MACE-MPA-0 (machine-learned potential) run on SrIrO4 in C2/c finished: shear modulus (Hill average) = 21.13 GPa, Young's modulus (Hill average) = 56.63 GPa, Poisson's ratio (Hill average) = 0.340, longitudinal speed of sound in a polycrystal = 3.753 km/s, transverse speed of sound in a polycrystal = 1.848 km/s, elastic Debye temperature = 248.4 K